Relaxed structures from a DFT study of Cu substituting for Si at the coincidence interface of tetragonal MoSi2(110) with bcc Ta(110)

They can include metastable forms and reference structures, such as a clean host or a free molecule. Learned potentials proposed many of the starting structures, and made any amorphous part.

A periodic cell (CuMo36Si71Ta56), relaxed in r2SCAN with the first 32 atoms held:
164
Lattice="-4.5389 7.8367 0 -9.0132 -7.8367 0 0 0 23.0665" pbc="T T T"
Ta -7.262 -4.161 19.727
Ta -6.916 -1.426 19.727
Ta -9.531 -0.243 19.727
Ta -9.186 2.493 19.727
Ta -10.165 -5.786 19.816
Ta -9.807 -2.971 19.803
Ta -4.37 -2.616 19.803
Ta -12.435 -1.868 19.816
Ta -1.448 -0.834 19.837
Ta -4.012 0.199 19.816
Ta -12.077 0.948 19.803
Ta -6.64 1.302 19.803
Ta -3.717 3.084 19.837
Ta -6.282 4.118 19.816
Si -9.293 -4.247 22.044
Si -4.885 -1.34 22.044
Si -11.562 -0.328 22.044
Si -7.155 2.578 22.044
Si -7.066 -5.446 22.104
Si -4.842 -4.059 22.104
Mo -7.089 -2.794 22.148
Si -9.336 -1.528 22.104
Si -7.111 -0.141 22.104
Si -2.608 -0.109 22.122
Mo -9.358 1.125 22.148
Si -2.557 2.359 22.122
Si -4.878 3.809 22.122
Si -4.826 6.277 22.122
Mo -9.31 -6.772 22.207
Mo -11.579 -2.854 22.207
Mo -4.868 1.185 22.207
Mo -7.137 5.104 22.207
Si -8.202 -6.076 1.323
Mo -10.459 -4.768 1.319
Mo -5.953 -4.752 1.288
Si -8.205 -3.464 1.302
Si -10.472 -2.158 1.323
Si -5.97 -2.123 1.304
Mo -12.729 -0.85 1.318
Mo -8.223 -0.834 1.286
Mo -3.718 -0.819 1.32
Si -10.475 0.455 1.301
Si -5.975 0.489 1.325
Si -1.452 0.474 1.335
Si -8.239 1.796 1.303
Si -3.713 1.775 1.335
Mo -5.987 3.099 1.32
Si -8.244 4.408 1.325
Si -3.722 4.393 1.334
Si -5.984 5.692 1.342
Mo -9.334 -6.712 3.577
Si -7.068 -5.398 3.586
Si -9.348 -4.105 3.581
Si -4.835 -4.104 3.587
Mo -11.601 -2.794 3.58
Mo -7.091 -2.789 3.568
Si -9.335 -1.479 3.582
Si -4.828 -1.486 3.593
Si -11.618 -0.185 3.58
Si -7.109 -0.19 3.586
Si -2.592 -0.19 3.585
Mo -9.355 1.12 3.567
Mo -4.845 1.125 3.579
Si -7.101 2.437 3.592
Si -2.573 2.437 3.584
Si -4.862 3.729 3.584
Mo -7.112 5.043 3.585
Si -4.843 6.357 3.585
Mo -10.47 -4.753 5.835
Mo -5.974 -4.764 5.793
Si -10.483 -2.145 5.848
Mo -12.734 -0.833 5.832
Mo -8.223 -0.837 5.839
Mo -3.707 -0.826 5.835
Si -1.434 0.48 5.844
Si -3.726 1.77 5.844
Mo -5.973 3.08 5.835
Si -3.708 4.399 5.845
Si -5.994 5.689 5.84
Si -8.206 -6.059 5.854
Si -8.199 -3.439 5.853
Si -5.968 -2.169 5.878
Si -10.471 0.482 5.853
Si -5.964 0.474 5.854
Si -8.26 1.783 5.873
Si -8.256 4.382 5.946
Mo -9.314 -6.713 8.105
Si -6.993 -5.377 8.121
Si -9.326 -4.119 8.104
Mo -11.595 -2.812 8.106
Mo -7.141 -2.755 8.143
Si -4.815 -1.555 8.108
Si -9.349 -1.509 8.125
Si -11.605 -0.189 8.104
Si -7.093 -0.161 8.125
Si -2.576 -0.176 8.09
Mo -9.354 1.05 8.136
Mo -4.847 1.139 8.109
Si -2.582 2.438 8.089
Si -7.168 2.499 8.097
Si -4.842 3.726 8.088
Mo -7.046 5.099 8.112
Si -4.845 6.362 8.088
Cu -4.789 -4.076 8.152
Mo -10.446 -4.817 10.295
Mo -12.708 -0.895 10.298
Mo -3.735 -0.755 10.299
Si -8.261 1.838 10.345
Mo -5.999 3.152 10.291
Si -8.153 -6.199 10.43
Mo -5.98 -4.763 10.41
Si -8.204 -3.482 10.381
Si -10.426 -2.283 10.437
Si -5.97 -2.113 10.354
Mo -8.225 -0.835 10.353
Si -10.466 0.433 10.388
Si -1.418 0.405 10.362
Si -6.031 0.621 10.424
Si -3.746 1.855 10.36
Si -3.69 4.322 10.361
Si -8.305 4.518 10.352
Si -6.014 5.775 10.368
Ta -4.856 5.043 12.649
Ta -9.035 -7.737 12.677
Ta -8.677 -4.926 12.685
Ta -11.304 -3.818 12.675
Ta -2.888 -1.767 12.665
Ta -10.946 -1.012 12.686
Ta -5.515 -0.653 12.67
Ta -8.059 0.55 12.743
Ta -2.586 1.128 12.652
Ta -5.155 2.154 12.668
Ta -7.785 3.274 12.656
Ta -5.797 -3.38 12.751
Ta -8.399 -2.194 12.761
Ta -10.677 1.715 12.774
Ta -7.267 -4.19 15.095
Ta -9.847 -3.054 15.1
Ta -4.339 -2.525 15.092
Ta -6.919 -1.388 15.089
Ta -1.454 -0.834 15.08
Ta -9.532 -0.268 15.09
Ta -4.022 0.278 15.055
Ta -12.12 0.86 15.104
Ta -6.608 1.395 15.093
Ta -1.154 1.976 15.058
Ta -9.187 2.529 15.089
Ta -3.724 3.085 15.082
Ta -6.292 4.196 15.053
Ta -3.424 5.892 15.059
Ta -8.712 -5.017 17.387
Ta -5.784 -3.352 17.393
Ta -8.396 -2.231 17.393
Ta -2.882 -1.683 17.426
Ta -10.98 -1.099 17.387
Ta -5.47 -0.567 17.385
Ta -0.018 0.015 17.428
Ta -8.053 0.567 17.392
Ta -2.586 1.126 17.4
Ta -10.667 1.686 17.394
Ta -5.153 2.236 17.426
Ta -7.74 3.352 17.385
Ta -2.287 3.934 17.427
Ta -4.854 5.044 17.4

A slab (CuMo36Si71Ta56), relaxed in r2SCAN with the first 32 atoms held:
164
Lattice="-4.5389 7.8367 0 -9.0132 -7.8367 0 0 0 33.63" pbc="T T F"
Ta -7.262 -4.16 13.429
Ta -6.917 -1.425 13.429
Ta -9.532 -0.241 13.429
Ta -9.186 2.494 13.429
Ta -10.166 -5.785 13.518
Ta -9.808 -2.969 13.505
Ta -4.371 -2.615 13.505
Ta -12.436 -1.866 13.518
Ta -1.448 -0.833 13.539
Ta -4.013 0.201 13.518
Ta -12.078 0.949 13.505
Ta -6.64 1.304 13.505
Ta -3.718 3.086 13.539
Ta -6.283 4.119 13.518
Si -9.293 -4.246 15.746
Si -4.886 -1.339 15.746
Si -11.563 -0.327 15.746
Si -7.155 2.58 15.746
Si -7.067 -5.445 15.807
Si -4.843 -4.058 15.807
Mo -7.089 -2.792 15.85
Si -9.337 -1.526 15.807
Si -7.112 -0.139 15.807
Si -2.609 -0.108 15.824
Mo -9.359 1.126 15.85
Si -2.557 2.36 15.824
Si -4.878 3.811 15.824
Si -4.827 6.279 15.824
Mo -9.31 -6.771 15.909
Mo -11.58 -2.852 15.909
Mo -4.868 1.186 15.909
Mo -7.138 5.105 15.909
Ta -8.698 -5.039 6.498
Ta -5.799 -3.349 6.491
Ta -8.383 -2.234 6.491
Ta -2.897 -1.663 6.495
Ta -10.967 -1.12 6.498
Ta -5.483 -0.545 6.498
Ta -0.001 -0.002 6.495
Ta -8.068 0.569 6.491
Ta -2.584 1.127 6.505
Ta -10.652 1.684 6.491
Ta -5.167 2.255 6.495
Ta -7.753 3.374 6.498
Ta -2.271 3.917 6.495
Ta -4.853 5.045 6.505
Ta -10.147 -5.874 8.774
Ta -7.248 -4.191 8.76
Ta -9.834 -3.074 8.764
Ta -4.347 -2.509 8.764
Ta -12.417 -1.955 8.774
Ta -6.933 -1.393 8.76
Ta -1.449 -0.833 8.776
Ta -9.517 -0.272 8.76
Ta -4.034 0.29 8.774
Ta -12.104 0.844 8.764
Ta -6.616 1.409 8.763
Ta -9.202 2.525 8.76
Ta -3.719 3.086 8.776
Ta -6.303 4.208 8.774
Ta -8.709 -5.014 11.094
Ta -5.781 -3.348 11.097
Ta -8.399 -2.236 11.096
Ta -2.879 -1.686 11.132
Ta -10.978 -1.096 11.094
Ta -5.472 -0.569 11.094
Ta -0.019 0.021 11.132
Ta -8.051 0.57 11.096
Ta -2.584 1.127 11.113
Ta -10.668 1.683 11.097
Ta -5.148 2.232 11.132
Ta -7.741 3.349 11.094
Ta -2.289 3.939 11.132
Ta -4.853 5.045 11.113
Si -8.206 -6.076 18.089
Mo -10.461 -4.768 18.093
Mo -5.956 -4.751 18.061
Si -8.209 -3.463 18.065
Si -10.475 -2.158 18.089
Si -5.971 -2.121 18.066
Mo -12.731 -0.85 18.093
Mo -8.225 -0.833 18.06
Mo -3.72 -0.816 18.094
Si -10.479 0.455 18.064
Si -5.975 0.492 18.088
Si -1.454 0.475 18.101
Si -8.241 1.797 18.064
Si -3.714 1.777 18.102
Mo -5.989 3.102 18.093
Si -8.244 4.41 18.088
Si -3.722 4.394 18.1
Si -5.984 5.696 18.101
Si -7.072 -5.395 20.343
Si -4.84 -4.104 20.346
Mo -7.091 -2.791 20.338
Si -9.34 -1.479 20.343
Si -11.622 -0.185 20.346
Si -7.109 -0.187 20.346
Mo -9.36 1.127 20.336
Si -7.099 2.438 20.348
Mo -9.336 -6.711 20.351
Si -9.351 -4.102 20.351
Mo -11.605 -2.792 20.35
Si -4.83 -1.481 20.35
Si -2.594 -0.187 20.357
Mo -4.846 1.127 20.351
Si -2.577 2.439 20.352
Si -4.861 3.732 20.351
Mo -7.116 5.046 20.351
Si -4.847 6.357 20.351
Si -8.218 -6.059 22.61
Mo -10.475 -4.751 22.602
Mo -5.955 -4.753 22.599
Si -8.207 -3.437 22.626
Si -10.486 -2.144 22.61
Si -5.971 -2.143 22.614
Mo -12.743 -0.833 22.603
Mo -8.227 -0.829 22.599
Mo -3.713 -0.835 22.612
Si -10.48 0.479 22.604
Si -5.966 0.475 22.622
Si -1.448 0.479 22.615
Si -8.243 1.774 22.607
Si -3.724 1.774 22.613
Mo -5.98 3.086 22.602
Si -8.239 4.397 22.622
Si -3.716 4.396 22.613
Si -5.996 5.694 22.611
Mo -9.341 -6.713 24.846
Mo -11.614 -2.792 24.85
Mo -7.112 -2.803 24.823
Mo -9.363 1.126 24.836
Si -7.065 -5.395 24.895
Si -9.352 -4.101 24.895
Si -4.861 -4.097 24.905
Si -9.338 -1.472 24.895
Si -11.631 -0.187 24.885
Si -7.116 -0.207 24.905
Si -2.599 -0.189 24.893
Mo -4.842 1.134 24.851
Si -7.096 2.438 24.882
Si -2.572 2.442 24.894
Si -4.868 3.729 24.892
Mo -7.109 5.043 24.851
Si -4.849 6.358 24.892
Si -4.837 -1.484 24.961
Mo -10.455 -4.741 27.041
Mo -12.744 -0.832 27.037
Mo -5.992 3.074 27.036
Si -8.238 -6.072 27.108
Mo -5.94 -4.795 27.07
Si -8.123 -3.395 27.117
Si -10.509 -2.15 27.107
Mo -8.26 -0.795 27.072
Mo -3.678 -0.807 27.072
Si -5.948 0.425 27.1
Si -10.465 0.49 27.092
Si -1.433 0.487 27.113
Si -8.231 1.782 27.086
Si -3.752 1.792 27.124
Si -8.263 4.435 27.104
Si -3.691 4.405 27.129
Si -6.004 5.656 27.129
Cu -5.97 -2.137 27.338

A slab (CuMo36Si71Ta56), relaxed in r2SCAN with the first 32 atoms held:
164
Lattice="-4.5389 7.8367 0 -9.0132 -7.8367 0 0 0 33.63" pbc="T T F"
Ta -7.262 -4.16 13.429
Ta -6.917 -1.425 13.429
Ta -9.532 -0.241 13.429
Ta -9.186 2.494 13.429
Ta -10.166 -5.785 13.518
Ta -9.808 -2.969 13.505
Ta -4.371 -2.615 13.505
Ta -12.436 -1.866 13.518
Ta -1.448 -0.833 13.539
Ta -4.013 0.201 13.518
Ta -12.078 0.949 13.505
Ta -6.64 1.304 13.505
Ta -3.718 3.086 13.539
Ta -6.283 4.119 13.518
Si -9.293 -4.246 15.746
Si -4.886 -1.339 15.746
Si -11.563 -0.327 15.746
Si -7.155 2.58 15.746
Si -7.067 -5.445 15.807
Si -4.843 -4.058 15.807
Mo -7.089 -2.792 15.85
Si -9.337 -1.526 15.807
Si -7.112 -0.139 15.807
Si -2.609 -0.108 15.824
Mo -9.359 1.126 15.85
Si -2.557 2.36 15.824
Si -4.878 3.811 15.824
Si -4.827 6.279 15.824
Mo -9.31 -6.771 15.909
Mo -11.58 -2.852 15.909
Mo -4.868 1.186 15.909
Mo -7.138 5.105 15.909
Ta -8.697 -5.039 6.498
Ta -5.798 -3.349 6.491
Ta -8.382 -2.234 6.491
Ta -2.896 -1.663 6.495
Ta -10.966 -1.12 6.498
Ta -5.482 -0.545 6.498
Ta -8.067 0.569 6.491
Ta -2.583 1.126 6.504
Ta -10.651 1.684 6.491
Ta -5.166 2.255 6.495
Ta -7.752 3.373 6.498
Ta -2.27 3.916 6.495
Ta -4.852 5.045 6.504
Ta -4.539 7.835 6.495
Ta -10.146 -5.874 8.774
Ta -7.247 -4.191 8.76
Ta -9.834 -3.075 8.763
Ta -4.346 -2.509 8.763
Ta -12.416 -1.955 8.774
Ta -6.932 -1.393 8.76
Ta -1.448 -0.833 8.776
Ta -9.517 -0.272 8.76
Ta -4.033 0.29 8.774
Ta -12.103 0.844 8.763
Ta -6.615 1.409 8.763
Ta -9.201 2.526 8.759
Ta -3.718 3.086 8.776
Ta -6.302 4.208 8.774
Ta -8.708 -5.014 11.094
Ta -5.781 -3.348 11.096
Ta -8.399 -2.236 11.096
Ta -2.878 -1.686 11.132
Ta -10.978 -1.096 11.094
Ta -5.471 -0.569 11.094
Ta -0.019 0.021 11.132
Ta -8.05 0.57 11.096
Ta -2.583 1.127 11.113
Ta -10.668 1.683 11.096
Ta -5.147 2.232 11.132
Ta -7.74 3.349 11.094
Ta -2.288 3.939 11.132
Ta -4.853 5.045 11.113
Si -8.205 -6.075 18.09
Mo -10.461 -4.767 18.087
Mo -5.955 -4.752 18.057
Si -8.206 -3.461 18.073
Si -10.474 -2.157 18.089
Si -5.97 -2.121 18.069
Mo -12.73 -0.849 18.088
Mo -8.225 -0.832 18.057
Mo -3.719 -0.817 18.088
Si -10.478 0.455 18.067
Si -5.975 0.49 18.093
Si -1.454 0.475 18.102
Si -8.24 1.798 18.067
Si -3.714 1.776 18.104
Mo -5.988 3.101 18.086
Si -8.245 4.409 18.093
Si -3.723 4.393 18.102
Si -5.984 5.695 18.104
Mo -9.334 -6.71 20.345
Si -7.07 -5.395 20.344
Si -9.351 -4.104 20.348
Mo -11.605 -2.792 20.346
Mo -7.092 -2.793 20.336
Si -9.338 -1.479 20.344
Si -11.621 -0.184 20.348
Mo -9.36 1.126 20.333
Mo -4.847 1.131 20.344
Mo -7.112 5.04 20.344
Si -4.839 -4.101 20.355
Si -4.833 -1.484 20.359
Si -7.105 -0.189 20.354
Si -2.59 -0.186 20.354
Si -7.099 2.437 20.353
Si -2.578 2.437 20.351
Si -4.862 3.731 20.355
Si -4.847 6.357 20.352
Si -8.22 -6.062 22.609
Mo -10.475 -4.753 22.597
Mo -5.956 -4.76 22.597
Si -8.208 -3.44 22.601
Si -10.485 -2.145 22.609
Mo -12.739 -0.832 22.601
Mo -8.231 -0.828 22.597
Mo -3.69 -0.823 22.554
Si -10.477 0.479 22.606
Si -5.95 0.461 22.637
Si -1.455 0.472 22.622
Si -8.237 1.776 22.613
Si -3.723 1.771 22.615
Mo -5.978 3.085 22.599
Si -8.24 4.416 22.638
Si -3.715 4.396 22.61
Si -5.995 5.695 22.616
Si -5.945 -2.129 22.702
Mo -9.345 -6.721 24.85
Mo -11.605 -2.785 24.848
Mo -7.17 -2.839 24.848
Si -7.068 -5.404 24.886
Si -9.371 -4.112 24.886
Si -4.866 -4.037 24.885
Si -9.339 -1.47 24.886
Cu -4.857 -1.498 24.909
Si -11.629 -0.19 24.885
Si -7.062 -0.244 24.887
Si -2.691 -0.245 24.91
Mo -9.363 1.126 24.854
Mo -4.843 1.186 24.86
Si -7.094 2.44 24.892
Si -2.573 2.431 24.886
Si -4.857 3.735 24.889
Mo -7.059 5.015 24.861
Si -4.849 6.363 24.888
Si -5.928 -2.118 26.966
Mo -12.734 -0.831 27.05
Si -8.236 -6.071 27.109
Mo -10.477 -4.753 27.051
Mo -5.953 -4.75 27.054
Si -8.189 -3.428 27.131
Si -10.493 -2.157 27.099
Mo -8.222 -0.831 27.056
Si -10.459 0.498 27.111
Si -5.918 0.476 27.093
Si -1.421 0.488 27.084
Si -8.247 1.766 27.102
Si -3.745 1.791 27.12
Mo -5.976 3.087 27.067
Si -8.217 4.438 27.089
Si -3.692 4.415 27.108
Si -5.987 5.664 27.121
Mo -3.655 -0.803 27.172

A slab (CuMo36Si71Ta56), relaxed in r2SCAN with the first 32 atoms held:
164
Lattice="-4.5389 7.8367 0 -9.0132 -7.8367 0 0 0 33.63" pbc="T T F"
Ta -7.262 -4.16 13.429
Ta -6.917 -1.425 13.429
Ta -9.532 -0.241 13.429
Ta -9.186 2.494 13.429
Ta -10.166 -5.785 13.518
Ta -9.808 -2.969 13.505
Ta -4.371 -2.615 13.505
Ta -12.436 -1.866 13.518
Ta -1.448 -0.833 13.539
Ta -4.013 0.201 13.518
Ta -12.078 0.949 13.505
Ta -6.64 1.304 13.505
Ta -3.718 3.086 13.539
Ta -6.283 4.119 13.518
Si -9.293 -4.246 15.746
Si -4.886 -1.339 15.746
Si -11.563 -0.327 15.746
Si -7.155 2.58 15.746
Si -7.067 -5.445 15.807
Si -4.843 -4.058 15.807
Mo -7.089 -2.792 15.85
Si -9.337 -1.526 15.807
Si -7.112 -0.139 15.807
Si -2.609 -0.108 15.824
Mo -9.359 1.126 15.85
Si -2.557 2.36 15.824
Si -4.878 3.811 15.824
Si -4.827 6.279 15.824
Mo -9.31 -6.771 15.909
Mo -11.58 -2.852 15.909
Mo -4.868 1.186 15.909
Mo -7.138 5.105 15.909
Cu -6.921 -1.394 4.607
Ta -5.82 -3.306 6.446
Ta -8.044 0.528 6.445
Ta -8.709 -5.053 6.489
Ta -8.451 -2.272 6.489
Ta -2.883 -1.667 6.486
Ta -10.982 -1.116 6.49
Ta -5.413 -0.504 6.498
Ta -2.584 1.127 6.511
Ta -10.631 1.698 6.479
Ta -5.158 2.272 6.485
Ta -7.773 3.362 6.484
Ta -2.271 3.918 6.501
Ta -4.853 5.048 6.513
Ta -4.54 7.834 6.502
Ta -7.249 -4.188 8.748
Ta -6.932 -1.392 8.749
Ta -9.512 -0.273 8.748
Ta -9.202 2.526 8.745
Ta -10.145 -5.874 8.786
Ta -9.851 -3.083 8.798
Ta -4.35 -2.508 8.752
Ta -12.419 -1.952 8.786
Ta -1.447 -0.834 8.786
Ta -4.017 0.299 8.809
Ta -12.094 0.85 8.758
Ta -6.614 1.408 8.752
Ta -3.72 3.088 8.786
Ta -6.312 4.204 8.769
Ta -8.703 -5.012 11.096
Ta -5.783 -3.345 11.091
Ta -8.396 -2.233 11.098
Ta -2.881 -1.689 11.133
Ta -10.976 -1.094 11.094
Ta -5.475 -0.57 11.097
Ta -0.016 0.021 11.134
Ta -8.049 0.568 11.09
Ta -2.582 1.126 11.119
Ta -10.664 1.683 11.088
Ta -5.152 2.232 11.133
Ta -7.744 3.348 11.086
Ta -2.291 3.94 11.137
Ta -4.855 5.046 11.115
Si -8.205 -6.076 18.09
Mo -10.461 -4.768 18.092
Mo -5.955 -4.751 18.06
Si -8.209 -3.463 18.064
Si -10.474 -2.158 18.089
Si -5.971 -2.121 18.067
Mo -12.73 -0.85 18.092
Mo -8.224 -0.833 18.06
Mo -3.719 -0.816 18.092
Si -10.478 0.455 18.066
Si -5.975 0.492 18.088
Si -1.452 0.475 18.102
Si -8.24 1.797 18.065
Si -3.713 1.777 18.101
Mo -5.988 3.102 18.092
Si -8.244 4.41 18.089
Si -3.721 4.394 18.1
Si -5.983 5.696 18.102
Si -7.071 -5.396 20.347
Si -4.839 -4.105 20.347
Mo -11.602 -2.791 20.349
Mo -7.09 -2.792 20.336
Si -9.338 -1.479 20.346
Si -4.83 -1.482 20.349
Si -11.619 -0.184 20.349
Si -7.108 -0.187 20.346
Mo -9.359 1.126 20.336
Mo -4.844 1.125 20.349
Si -7.099 2.437 20.347
Si -4.86 3.732 20.349
Mo -7.115 5.046 20.35
Mo -9.334 -6.711 20.352
Si -9.348 -4.102 20.352
Si -2.592 -0.188 20.354
Si -2.575 2.439 20.352
Si -4.845 6.358 20.352
Si -8.216 -6.061 22.615
Mo -10.474 -4.753 22.599
Mo -5.95 -4.757 22.599
Si -8.204 -3.438 22.634
Si -10.482 -2.142 22.612
Si -5.974 -2.146 22.607
Mo -12.74 -0.832 22.605
Mo -8.227 -0.826 22.599
Mo -3.714 -0.837 22.609
Si -10.476 0.479 22.611
Si -5.969 0.473 22.62
Si -1.446 0.477 22.618
Si -8.241 1.774 22.61
Si -3.723 1.773 22.608
Mo -5.978 3.085 22.594
Si -8.239 4.394 22.621
Si -3.711 4.397 22.61
Si -5.991 5.694 22.612
Mo -11.608 -2.787 24.849
Mo -7.123 -2.813 24.812
Mo -9.356 1.129 24.847
Mo -4.841 1.138 24.837
Mo -7.097 5.041 24.841
Mo -9.344 -6.72 24.853
Si -7.058 -5.391 24.9
Si -9.359 -4.109 24.892
Si -4.856 -4.076 24.922
Si -9.327 -1.471 24.901
Si -4.846 -1.492 24.925
Si -11.623 -0.183 24.895
Si -7.094 -0.218 24.925
Si -2.613 -0.201 24.9
Si -7.097 2.437 24.878
Si -2.578 2.434 24.885
Si -4.855 3.736 24.869
Si -4.844 6.361 24.9
Mo -10.477 -4.77 27.034
Mo -5.956 3.097 27.006
Si -8.237 -6.049 27.101
Mo -5.924 -4.745 27.07
Si -8.19 -3.434 27.088
Si -10.496 -2.169 27.108
Mo -3.75 -0.857 27.054
Mo -12.733 -0.811 27.052
Mo -8.211 -0.809 27.075
Si -10.421 0.514 27.096
Si -5.958 0.527 27.13
Si -1.483 0.456 27.104
Si -8.201 1.798 27.106
Si -3.752 1.765 27.115
Si -8.182 4.375 27.133
Si -3.694 4.405 27.116
Si -6.009 5.674 27.12
